| Compound | Space group | System | Method | Remark | Result |
|---|---|---|---|---|---|
| orthorhombic Y2WO6 | P2_12_12_1 | F on the O site (F_O), site 4a at 0.08 0.84 0.03 | r2SCAN with HSE06 band edges | - | (+1/0) thermodynamic transition level above the valence band edge 4.10 eV; (+1/0) thermodynamic transition level below the conduction band edge 0.88 eV |
| orthorhombic Ba2Sn | Pnma | B on the Sn site (B_Sn) | r2SCAN with HSE06 band edges | - | (+2/+1) thermodynamic transition level above the valence band edge 0.02 eV; (+2/+1) thermodynamic transition level below the conduction band edge 0.35 eV |
| Sc2VO4(AsO4) | I-4m2 | (110) surface, ending in 2 O over ScV, from the bulk band edges | DFT-HSE06 | - | E_vac − E_VBM 9.1 eV |
| tetragonal Ba3TiS5 | I4/mcm | P on the S site (P_S), site 16l at 0.15 0.65 0.35, in the growth that favours it most | r2SCAN+rVV10 with HSE06 band edges | - | defect formation energy at the valence band maximum (q = +3) 1.20 eV; defect formation energy at the valence band maximum (q = +2) 0.38 eV; defect formation energy at the valence band maximum (q = +1) 0.58 eV; defect formation energy at the valence band maximum (q = -1) 2.46 eV |
| (001) orthorhombic Ag3AuF8 surface | C222 | a half layer of AgF2 termination above Ag | DFT-r2SCAN | - | site-projected magnetic moment of the outermost Ag atoms 0.14 μB |
| BN | F-43m | O on N's site | DFT-HSE06 | further charges may be stable | zero-phonon line for hole capture in charge state 0 5.49 eV; Franck–Condon shift for hole capture at charge 0 0.97 eV; average phonon energy ⟨ħω⟩ for hole trapping at a defect of charge 0 90 meV; lower bound on the Huang–Rhys factor S for hole capture in charge state 0 10.7; ΔEb (classical, nonradiative hole capture, q = 0) 5.27 eV; vertical emission energy for radiative hole capture by the 0 state 4.52 eV |
| orthorhombic Ag2SnTeSe2 | Cmc2_1 | Sn-on-Ag antisite defect (Sn_Ag) | DFT-HSE06 | further charges may be stable | (+1/0) thermodynamic transition level above the valence band edge 0.75 eV; (+1/0) thermodynamic transition level below the conduction band edge 0.00 eV |
| tetragonal TiSn2O4 | P4_2/mbc | neutral O monovacancy (V_O), site 8g at 0.34 0.84 0.25, O-rich | DFT-r2SCAN | - | formation energy 4.3 eV |
| chalcopyrite CdSnP2 | - | - | r2SCAN+rVV10 | - | V/N 25 A^3/atom |
| AgPO3 | P21/c | (10-2) surface, ending in O over O and AgO, from the bulk band edges | DFT-r2SCAN | - | E_vac − E_VBM 6.9 eV |
| (001) tetragonal SrCu3O4 surface | P4/mmm | a half layer of Sr termination above Cu3O4 | DFT-r2SCAN | - | work function 2.1 eV |
| (0001) hexagonal GdAuIn surface | P-62m | Au2In3 termination above Gd3Au and, on the other side, Gd3Au termination above Au2In3 | DFT-r2SCAN | - | averaged surface energy E_surf 1.25 J/m2; mean surface stress (fxx + fyy)/2 (tension positive) 1.0 N/m |